Simulation summary

a freestanding HfO2 membrane with (211) faces and 5 cation layers, derived from the antipolar orthorhombic Pbca polymorph (indexed on a 10.0 × 5.2 × 5.0 Å cell, with 4 × (O replaced by 2 F) on each face per 89 Å² cell) was studied in r²SCAN+rVV10 (remark: not checked against measurements), where its mean bond length of F bound to 1 cation (at the surface) equals 1.91 Å, its mean Bader charge of F bound to 1 cation (at the surface) equals -0.69 e, its mean bond length of F bound to 2 cations (at the surface) equals 2.14 Å, its mean Bader charge of F bound to 2 cations (at the surface) equals -0.75 e, its mean bond length of F bound to 3 cations (at the surface) equals 2.29 Å and its mean Bader charge of F bound to 3 cations (at the surface) equals -0.79 e.